Calculated properties

| compound | space group | case | functional | remark | result |
|---|---|---|---|---|---|
| orthorhombic CuGaSeS | I2₁2₁2₁ | mobile electrons | r2SCAN+SOC | - | S (300 K, doping 1e+18 cm⁻³) -237 μV K⁻¹; S (300 K, doping 1e+19 cm⁻³) -86 μV K⁻¹; S (300 K, doping 1e+20 cm⁻³) -25 μV K⁻¹ |
| trigonal BaMg₅Sb₄ | P3̄m1 | valence-band holes | HSE06+SOC | - | S (300 K, doping 1e+18 cm⁻³) 354 μV K⁻¹; S (300 K, doping 1e+19 cm⁻³) 175 μV K⁻¹; S (300 K, doping 1e+20 cm⁻³) 73 μV K⁻¹; S (300 K, doping 1e+21 cm⁻³) 18 μV K⁻¹ |
| tetragonal Ag₃AsSe₄ | I4̄2m | mobile electrons | r2SCAN+SOC | The undoped crystal's own electrons and holes change the coefficient by 10 μV/K or more up to 10¹⁸ per cm³ at 300 K, up to 10¹⁹ at 600 K and up to 10²⁰ at 900 K, and the second set's often at heavier doping and lower temperature too. Those values hang on the gap, and on giving electrons and holes the same relaxation time. r2SCAN usually makes a gap too narrow. HSE06 gives these bands a gap of 0.56 eV | S (300 K, doping 1e+18 cm⁻³) -79 μV K⁻¹; S (300 K, doping 1e+19 cm⁻³) -58 μV K⁻¹; S (300 K, doping 1e+20 cm⁻³) -68 μV K⁻¹ |
| triclinic La₄As₂O₄S₅ | P1 | mobile electrons | HSE06+SOC | - | S (300 K, doping 1e+18 cm⁻³) -669 μV K⁻¹; S (300 K, doping 1e+19 cm⁻³) -471 μV K⁻¹; S (300 K, doping 1e+20 cm⁻³) -274 μV K⁻¹; S (300 K, doping 1e+21 cm⁻³) -89 μV K⁻¹ |
| monoclinic C₁₀H₁₂N₂O₄Zn | P2/c | valence-band holes | r2SCAN+SOC | The holes are so heavy that they may hop rather than move in bands, which the calculation assumes | S (300 K, doping 1e+18 cm⁻³) 709 μV K⁻¹; S (300 K, doping 1e+19 cm⁻³) 511 μV K⁻¹; S (300 K, doping 1e+20 cm⁻³) 314 μV K⁻¹; S (300 K, doping 1e+21 cm⁻³) 129 μV K⁻¹ |
| B2 IrAl | Pm3̄m | valence-band holes | r2SCAN+SOC | The undoped crystal's own electrons and holes change the coefficient by 10 μV/K or more up to 10²¹ per cm³ at 300 K, up to 10²¹ at 600 K and up to 10²¹ at 900 K, and the second set's often at heavier doping and lower temperature too. Those values, of which some even have their sign reversed, hang on the overlap, and on giving electrons and holes the same relaxation time. HSE06 gives these bands no gap | S (300 K, doping 1e+18 cm⁻³) -3 μV K⁻¹; S (300 K, doping 1e+19 cm⁻³) -3 μV K⁻¹; S (300 K, doping 1e+20 cm⁻³) -3 μV K⁻¹; S (300 K, doping 1e+21 cm⁻³) -3 μV K⁻¹ |
| cubic SrCaAgBi | F4̄3m | valence-band holes | HSE06+SOC | - | S (300 K, doping 1e+18 cm⁻³) 8 μV K⁻¹; S (300 K, doping 1e+19 cm⁻³) 90 μV K⁻¹; S (300 K, doping 1e+20 cm⁻³) 99 μV K⁻¹; S (300 K, doping 1e+21 cm⁻³) 35 μV K⁻¹ |
| triclinic Cd(C₄H₃N₂Cl)₂(SCN)₂ | P1̄ | mobile electrons | r2SCAN+SOC | - | S (300 K, doping 1e+18 cm⁻³) -643 μV K⁻¹; S (300 K, doping 1e+19 cm⁻³) -445 μV K⁻¹; S (300 K, doping 1e+20 cm⁻³) -249 μV K⁻¹; S (300 K, doping 1e+21 cm⁻³) -74 μV K⁻¹ |
| monoclinic Ba₂SrB₂S₆ | C2/m | mobile electrons | r2SCAN+SOC | - | S (300 K, doping 1e+18 cm⁻³) -477 μV K⁻¹; S (300 K, doping 1e+19 cm⁻³) -283 μV K⁻¹; S (300 K, doping 1e+20 cm⁻³) -125 μV K⁻¹; S (300 K, doping 1e+21 cm⁻³) -63 μV K⁻¹ |
| orthorhombic ordered Ba₀.₂₅Sr₀.₇₅O | Cmmm | valence-band holes | r2SCAN+SOC | - | S (300 K, doping 1e+18 cm⁻³) 653 μV K⁻¹; S (300 K, doping 1e+19 cm⁻³) 457 μV K⁻¹; S (300 K, doping 1e+20 cm⁻³) 273 μV K⁻¹; S (300 K, doping 1e+21 cm⁻³) 135 μV K⁻¹ |
| NaCl-type caesium iodide | - | mobile electrons | r2SCAN+SOC | - | S (300 K, doping 1e+18 cm⁻³) -360 μV K⁻¹; S (300 K, doping 1e+19 cm⁻³) -175 μV K⁻¹; S (300 K, doping 1e+20 cm⁻³) -73 μV K⁻¹; S (300 K, doping 1e+21 cm⁻³) -40 μV K⁻¹ |
| tetragonal Cd₃BeS₄ | I4̄2m | valence-band holes | r2SCAN+SOC | - | S (300 K, doping 1e+18 cm⁻³) 564 μV K⁻¹; S (300 K, doping 1e+19 cm⁻³) 369 μV K⁻¹; S (300 K, doping 1e+20 cm⁻³) 198 μV K⁻¹; S (300 K, doping 1e+21 cm⁻³) 85 μV K⁻¹ |
| rhombohedral Rb₆OBr₄ | R3̄c | mobile electrons | HSE06+SOC | - | S (300 K, doping 1e+18 cm⁻³) -370 μV K⁻¹; S (300 K, doping 1e+19 cm⁻³) -183 μV K⁻¹; S (300 K, doping 1e+20 cm⁻³) -54 μV K⁻¹ |
| orthorhombic SrCaZnSb₂ | Cmc2₁ | mobile electrons | HSE06+SOC | - | S (300 K, doping 1e+18 cm⁻³) -373 μV K⁻¹; S (300 K, doping 1e+19 cm⁻³) -186 μV K⁻¹; S (300 K, doping 1e+20 cm⁻³) -55 μV K⁻¹ |
| monazite-type strontium selenate | - | mobile electrons | HSE06+SOC | - | S (300 K, doping 1e+18 cm⁻³) -407 μV K⁻¹; S (300 K, doping 1e+19 cm⁻³) -216 μV K⁻¹; S (300 K, doping 1e+20 cm⁻³) -70 μV K⁻¹ |
| monoclinic Ag₂B₂Se₃S | C2 | valence-band holes | r2SCAN+SOC | - | S (300 K, doping 1e+18 cm⁻³) 618 μV K⁻¹; S (300 K, doping 1e+19 cm⁻³) 423 μV K⁻¹; S (300 K, doping 1e+20 cm⁻³) 243 μV K⁻¹; S (300 K, doping 1e+21 cm⁻³) 104 μV K⁻¹ |
| triclinic Ba₃SrSi₈O₈N₈ | P1 | valence-band holes | HSE06+SOC | - | S (300 K, doping 1e+18 cm⁻³) 596 μV K⁻¹; S (300 K, doping 1e+19 cm⁻³) 398 μV K⁻¹; S (300 K, doping 1e+20 cm⁻³) 202 μV K⁻¹; S (300 K, doping 1e+21 cm⁻³) 60 μV K⁻¹ |
| rhombohedral LaBiO₃ | R3c | valence-band holes | r2SCAN+SOC | - | S (300 K, doping 1e+18 cm⁻³) 736 μV K⁻¹; S (300 K, doping 1e+19 cm⁻³) 538 μV K⁻¹; S (300 K, doping 1e+20 cm⁻³) 343 μV K⁻¹; S (300 K, doping 1e+21 cm⁻³) 173 μV K⁻¹ |
| tetragonal ordered Cd₀.₅Zn₀.₅Se | I4̄2d | valence-band holes | HSE06+SOC | - | S (300 K, doping 1e+18 cm⁻³) 497 μV K⁻¹; S (300 K, doping 1e+19 cm⁻³) 303 μV K⁻¹; S (300 K, doping 1e+20 cm⁻³) 131 μV K⁻¹; S (300 K, doping 1e+21 cm⁻³) 44 μV K⁻¹ |
| orthorhombic Ba₅As₂OS | Cmc2₁ | mobile electrons | r2SCAN+SOC | The undoped crystal's own electrons and holes change the coefficient by 10 μV/K or more up to 10¹⁸ per cm³ at 900 K, and the second set's often at heavier doping and lower temperature too. Those values hang on the gap, and on giving electrons and holes the same relaxation time. r2SCAN usually makes a gap too narrow. HSE06 gives these bands a gap of 1.12 eV | S (300 K, doping 1e+18 cm⁻³) -410 μV K⁻¹; S (300 K, doping 1e+19 cm⁻³) -221 μV K⁻¹; S (300 K, doping 1e+20 cm⁻³) -78 μV K⁻¹ |
| monoclinic barium copper tin sulfide | C2 | valence-band holes | HSE06+SOC | - | S (300 K, doping 1e+18 cm⁻³) 665 μV K⁻¹; S (300 K, doping 1e+19 cm⁻³) 467 μV K⁻¹; S (300 K, doping 1e+20 cm⁻³) 274 μV K⁻¹; S (300 K, doping 1e+21 cm⁻³) 101 μV K⁻¹ |
| hexagonal elpasolite Cs₂NaAlF₆ | R3̄m | mobile electrons | HSE06+SOC | - | S (300 K, doping 1e+18 cm⁻³) -395 μV K⁻¹; S (300 K, doping 1e+19 cm⁻³) -205 μV K⁻¹; S (300 K, doping 1e+20 cm⁻³) -64 μV K⁻¹ |
| tetragonal Ag₅(PO₄)Se | P4/nmm | valence-band holes | HSE06+SOC | - | S (300 K, doping 1e+18 cm⁻³) 562 μV K⁻¹; S (300 K, doping 1e+19 cm⁻³) 365 μV K⁻¹; S (300 K, doping 1e+20 cm⁻³) 180 μV K⁻¹; S (300 K, doping 1e+21 cm⁻³) 64 μV K⁻¹ |
| triclinic Na₃BiO(OH)₄·2H₂O | P1̄ | valence-band holes | HSE06+SOC | The holes are so heavy that they may hop rather than move in bands, which the calculation assumes | S (300 K, doping 1e+18 cm⁻³) 753 μV K⁻¹; S (300 K, doping 1e+19 cm⁻³) 554 μV K⁻¹; S (300 K, doping 1e+20 cm⁻³) 355 μV K⁻¹; S (300 K, doping 1e+21 cm⁻³) 151 μV K⁻¹ |
| hexagonal La₃CuSnSe₇ | P6₃ | valence-band holes | r2SCAN+SOC | - | S (300 K, doping 1e+18 cm⁻³) 537 μV K⁻¹; S (300 K, doping 1e+19 cm⁻³) 342 μV K⁻¹; S (300 K, doping 1e+20 cm⁻³) 169 μV K⁻¹; S (300 K, doping 1e+21 cm⁻³) 41 μV K⁻¹ |
| cubic dysprosium(III) oxide | Ia3̄ | mobile electrons | HSE06 hybrid DFT | - | S (300 K, doping 1e+18 cm⁻³) -397 μV K⁻¹; S (300 K, doping 1e+19 cm⁻³) -207 μV K⁻¹; S (300 K, doping 1e+20 cm⁻³) -66 μV K⁻¹ |
| monoclinic silver fluorosulfonate | P2₁ | mobile electrons | HSE06+SOC | - | S (300 K, doping 1e+18 cm⁻³) -414 μV K⁻¹; S (300 K, doping 1e+19 cm⁻³) -222 μV K⁻¹; S (300 K, doping 1e+20 cm⁻³) -73 μV K⁻¹ |
| orthorhombic Cs₂Pt₃S₄ | Fmmm | mobile electrons | r2SCAN+SOC | - | S (300 K, doping 1e+18 cm⁻³) -683 μV K⁻¹; S (300 K, doping 1e+19 cm⁻³) -485 μV K⁻¹; S (300 K, doping 1e+20 cm⁻³) -290 μV K⁻¹; S (300 K, doping 1e+21 cm⁻³) -108 μV K⁻¹ |
| hexagonal KZnAs | P6₃/mmc | valence-band holes | r2SCAN+SOC | The undoped crystal's own electrons and holes change the coefficient by 10 μV/K or more up to 10¹⁸ per cm³ at 900 K, and the second set's often at heavier doping and lower temperature too. Those values hang on the gap, and on giving electrons and holes the same relaxation time. r2SCAN usually makes a gap too narrow. HSE06 gives these bands a gap of 1.15 eV | S (300 K, doping 1e+18 cm⁻³) 375 μV K⁻¹; S (300 K, doping 1e+19 cm⁻³) 196 μV K⁻¹; S (300 K, doping 1e+20 cm⁻³) 96 μV K⁻¹; S (300 K, doping 1e+21 cm⁻³) 41 μV K⁻¹ |
| clinopyroxene ZnSiO3 | C2/c | electrons | r2SCAN+SOC | - | S (300 K, doping 1e+18 cm⁻³) -384 μV K⁻¹; S (300 K, doping 1e+19 cm⁻³) -195 μV K⁻¹; S (300 K, doping 1e+20 cm⁻³) -59 μV K⁻¹ |
| CuScTiS4 | Imma | electrons | HSE06+SOC | - | S (300 K, doping 1e+18 cm⁻³) -347 μV K⁻¹; S (300 K, doping 1e+19 cm⁻³) -170 μV K⁻¹; S (300 K, doping 1e+20 cm⁻³) -69 μV K⁻¹; S (300 K, doping 1e+21 cm⁻³) -38 μV K⁻¹ |
| rhombohedral scandium trichloride | R3̄ | valence-band holes | HSE06+SOC | - | S (300 K, doping 1e+18 cm⁻³) 616 μV K⁻¹; S (300 K, doping 1e+19 cm⁻³) 418 μV K⁻¹; S (300 K, doping 1e+20 cm⁻³) 224 μV K⁻¹; S (300 K, doping 1e+21 cm⁻³) 70 μV K⁻¹ |